Simulation summary

## orthorhombic CaPd3As (space group Imma, orthorhombic)
r²SCAN results
Im ε_inter at ħω = 0.5 eV: 33
Im ε_inter at ħω = 0.75 eV: 21
Im ε_inter at ħω = 1 eV: 26
Im ε_inter at ħω = 1.25 eV: 25
Im ε_inter at ħω = 1.5 eV: 27
Im ε_inter at ħω = 2 eV: 17

## monoclinic In4Ti3Br12 (space group Cm, monoclinic)
r2SCAN+U+rVV10 results
mh* along b: 6.0 m_0

## tetragonal In4GeSb2Te (space group I-42m, tetragonal)
r2SCAN+rVV10 results
valence-band separation Ev1 − Ev2: 0.00 eV

## orthorhombic Y6Rh5Pt (space group Cmmm, orthorhombic)
r²SCAN results
resistivity × MFP, worst axis: 19.1 ×10⁻¹⁶ Ω m²